B2 AuCd (Pm-3m): calculated and measured properties

C11: expt.: 90.3 GPa (bcc, ordered, single crystal) | calculated: BLYP 93.94 GPa; SevenNet-l3i5 (machine-learned potential) 78.2 GPa; r2SCAN meta-GGA 105.2 GPa; DFT-LDA 134.9 GPa; PBE+D3(BJ) 109.1 GPa; PET-MAD-S 1.6 (machine-learned potential) 103.1 GPa; PET-OMat-S (machine-learned potential) 88.17 GPa; rVV10 90.5 GPa; DFT (PBE) 91.74 GPa; DFT (PBEsol) 116.3 GPa
C44: expt.: 43.9 GPa (bcc, single crystal, ordered) | calculated: PET-OMat-S (machine-learned potential) 32.98 GPa; DFT (PBE) 39.11 GPa; PET-MAD-S 1.6 (machine-learned potential) 35.22 GPa; r2SCAN meta-GGA 42.94 GPa; rVV10 35.64 GPa; PBE+D3(BJ) 53.48 GPa; BLYP 36.78 GPa; SevenNet-l3i5 (machine-learned potential) 11.48 GPa; DFT-LDA 55.11 GPa; DFT (PBEsol) 51.98 GPa
C12: expt.: 82.9 GPa (bcc, single crystal, ordered) | calculated: DFT (PBE) 92.27 GPa; PET-OMat-S (machine-learned potential) 86.44 GPa; BLYP 93.55 GPa; r2SCAN meta-GGA 105 GPa; PBE+D3(BJ) 112.3 GPa; DFT (PBEsol) 118.1 GPa; DFT-LDA 134 GPa; PET-MAD-S 1.6 (machine-learned potential) 98.96 GPa; SevenNet-l3i5 (machine-learned potential) 90.79 GPa; rVV10 90.33 GPa